At the HSE06 level, Y3IrCu2Al3 [P-62m, no. 189] shows a density of states N(E) averaged over approximately EF ± 0.2 eV of 0.685 states/eV per atom.